Calculated properties

According to G0W0@r2SCAN + r2SCAN+rVV10 relaxation energies, Pt in an interstitial position in orthorhombic antimony(III) selenide in Pnma (remark: a lower state may be missing; spin-orbit coupling matters here, and is left out; less sure for a partly filled d or f shell; not converged with the cell's size; not checked against measurements) has a (2+/4+) CTL above the VBM of 0.49 eV and a (2-/0) CTL above the VBM of 0.85 eV.
According to r2SCAN with HSE06 band edges, Pt on Hf's site in HfZrO4 in Cmmm (remark: spin-orbit coupling matters here, and is left out; less sure for a partly filled d or f shell; the host's gap may be too narrow) has a (+/2+) CTL above the VBM of 0.64 eV, a (+/2+) CTL below the CBM of 4.66 eV, a (0/+) CTL above the VBM of 1.04 eV, a (0/+) CTL below the CBM of 4.25 eV, a (4-/2-) CTL above the VBM of 3.77 eV and a (4-/2-) CTL below the CBM of 1.52 eV.
At the r2SCAN level, a complex of Ti incorporated on the Mg sublattice and a Mg vacancy defect in B1 magnesia (ground-state configuration in each charge state) (remark: not checked against measurements) shows a (2-/-) CTL above the VBM of 5.13 eV, a pressure derivative of the (-1/-2) level position above the valence-band maximum of 29 meV/GPa and a pressure coefficient of the (-1/-2) transition level relative to the conduction band, as depth below the CBM of 32 meV/GPa.
At the HSE06 level, Re on Al's site in InAl3As4 in P-43m (an ordered alloy) (remark: spin-orbit coupling matters here, and is left out; less sure for a partly filled d or f shell; a charge may not be stable) shows a (+/2+) CTL above the VBM of 0.18 eV and a (+/2+) CTL below the CBM of 1.97 eV.
According to HSE06, Pd on Zr's site in monoclinic ZrO2 in P21/c (net spin 1 μB at charge -1 and 0 μB at charge -2, in a metastable form at charge -2) has a (2-/-) CTL above the VBM of 3.16 eV and a (2-/-) CTL below the CBM of 2.13 eV.
At the DD-RSH-CAM level, interstitial Pd in wurtzite CdSe in P63mc (remark: a lower state may be missing; spin-orbit coupling matters here, and is left out; less sure for a partly filled d or f shell; a charge may not be stable; this method missed its lab check) shows a (+/2+) CTL above the VBM of 0.28 eV and a (+/2+) CTL below the CBM of 1.82 eV.
At the r2SCAN level, Mg on Si's site next to P on Si's site in 4H-SiC in P63mc (in its lowest form at each charge) (remark: not checked against measurements) shows a (-/0) CTL above the VBM of 0.57 eV, a pressure derivative of the (0/-1) level position above the valence-band maximum of 1 meV/GPa and a pressure coefficient of the (0/-1) transition level relative to the conduction band, as depth below the CBM of 1 meV/GPa.
According to DD-r2SCAN, C on As's site next to a vacancy of Ga in zinc-blende GaAs in F-43m (net spin 2 μB at charge -2 and 1 μB at charge -3) (remark: the pair isn't bound at some charges) has a (3-/2-) CTL above the VBM of 0.69 eV and a (3-/2-) CTL below the CBM of 0.66 eV.